Computed values

formula; space group; system; functional; remark; result; experiment
In2Ga2Se3Te; P3m1; +0.5% biaxial strain in the (0001) plane; DFT-LDA; -; "E_strain 0.361 meV per atom; mean in-plane normal stress in the tension-positive convention 0.380 GPa"; -
CaSi2; I41/amd; -; PBEsol+D3(BJ); -; formation enthalpy -0.5 eV per atom; CaSi2 (R-3m): formation enthalpy -151 kJ/mol, or -0.5217 eV/atom
Ni₂PdTiSi₄; Pm, #6; biaxial ε∥ = -2%, (001) plane; DFT-LDA; -; "length of lattice vector a 5.526 angstrom; b-axis lattice constant 2.895 angstrom; length of lattice vector c 6.468 angstrom; crystallographic density Dx 6.164 g/cm3; avg. NN distance rNN 2.351 angstrom; minimum distance from Ti to its nearest neighbors 2.488 angstrom"; -
B2 MnAu; Pm3̄m, #221; -; r2SCAN meta-GGA; "not the ground state; without LO-TO splitting"; highest phonon wavenumber at q = 0 (without LO–TO splitting) 163 cm^-1; -